DFT results

tetragonal FeWO4Cl in P4/nmm, sheet, 1 layer / PBEsol+DMFT (remark: not the ground state) / largest screened d-shell local moment in the paramagnetic phase: 4.672 μ_B / largest instantaneous d-shell magnetic moment: 4.704 μ_B
orthorhombic VCoAs in Pnma / LDA (remark: doubtful: it includes the strain energy of another functional's geometry) / E_f: -0.52 eV atom⁻¹
Y2Ni2Sn, (100) film, about 7 Å thick (on the ordered crystal's own axes), with Pt for the outermost Ni / BEEF-vdW / mean density of states in a window of roughly ±0.2 eV centred on EF: 0.636 states/eV per atom
scandium aluminate perovskite, (100) surface plane, 7.8 Å film / r2SCAN / conduction band minimum below the vacuum level: 2.95 eV
wurtzite beryllium oxide / HSE06 / calculated band gap: 9.53 eV; vs lab value: band gap 10.4 eV
Ca2Zn4InGa3 in C222, Sn substituting for Zn (site 1 of 3), 1 in 12 / PBEsol / energy of substitution: 0.00 eV
Ga6PAs4Sb in Pmm2 / v2-sregTM / calculated largest spacing between adjacent energy levels near the Fermi level: 0.698 eV / calculated ε(lowest unoccupied) − ε(highest occupied): 0.698 eV
monoclinic Ca2Pd2Bi in C2/c, (100) surface plane, 9.7 Å film / r2SCAN / conduction band minimum below the vacuum level: 2.60 eV
orthorhombic PbN2S2 in P2_12_12_1, neutral vacancy on the N sublattice (VN) (1-fold site), 40-atom cell, from the pure elements / LDA (remark: doubtful: it includes the strain energy of another functional's geometry) / energy of formation: 0.72 eV
LaCoGa6 in P4/mmm, neutral La-on-Co antisite, 32-atom cell / r2SCAN / average outward displacement of the defect's nearest neighbors: 0.404 Å / greatest distance moved by any host atom: 0.404 Å
Ba2CdB2O6 in C2/m, (100) surface, 8.5 Å film / r2SCAN / IP: 4.29 eV
rhombohedral ScIn2AlN4 in R3m / MACE-MPA-0 (machine-learned potential) / modulus of rigidity (Hill average): 103.0 GPa / E_Hill: 261.6 GPa / C11: 346.7 GPa / C12: 140.3 GPa / C13: 89.90 GPa / C33: 374.1 GPa
tetragonal Y5BSe4 in I4/m, neutral vacancy on the B sublattice (VB), 40-atom cell / r2SCAN / average outward displacement of the defect's nearest neighbors: 0.260 Å / greatest distance moved by any host atom: 0.264 Å
orthorhombic LaNiAu2 in Cmcm, (001) surface plane, 11.2 Å film / r2SCAN / workfunction: 4.40 eV
zircon-type scandium vanadate in I4_1/amd, substitutional La on the vanadium site (La_V), 12.5% La / PBEsol (remark: doubtful: the cell isn't fully relaxed) / net spin magnetisation per cell: 0.000 μ_B / highest spin magnetic moment among all atomic sites: 0.000 μ_B
rhombohedral Sc7NiI12 in R-3, neutral vacancy on the Sc sublattice (VSc) (10-fold site), 40-atom cell / HISS (remark: doubtful) / calculated largest spacing between adjacent energy levels near the Fermi level: 1.184 eV
tetragonal Co3Pd in I4/mmm / PET-OMat-S (machine-learned potential) / C44: 105.8 GPa / Poisson's ratio νH in the Hill approximation: 0.289
Sn2PtSe6 in P-31m, sheet, 1 layer / r²SCAN+rVV10 / E_f: -0.40 eV atom⁻¹
In2AlBSb4 in Cm / r2SCAN / lattice constant a: 14.51 Å / length of lattice vector b: 4.320 Å / c-axis lattice parameter: 7.541 Å / mass density: 5.375 g/cm³ / average nearest-neighbor distance ⟨dNN⟩: 2.530 Å / β angle of the conventional unit cell: 99.53 deg
hexagonal AuIn in P6_3/mmc, (10-10) surface plane, 3.7 Å film / LDA (remark: doubtful: it includes the strain energy of another functional's geometry) / surface energy: 0.92 J m⁻²
triclinic Sn7SiGe8 in P1, neutral Si-on-Ge antisite (SiGe) (site 1 of 8), 32-atom cell / HSE06 / calculated ε(lowest unoccupied) − ε(highest occupied): 0.106 eV
orthorhombic Ca2Zn3Ge in Pmc2_1, (110) surface plane, 11.4 Å film / HSE06 / calculated band gap: 0.00 eV
tetragonal IrGaAl4 in I4_1/amd, (010) surface plane, 4.2 Å film / r2SCAN / surface energy: 1.38 J m⁻²
cubic BaAu4Bi in F-43m / MS1 / mean density of states in a window of roughly ±0.4 eV centred on EF: 0.322 states/eV per atom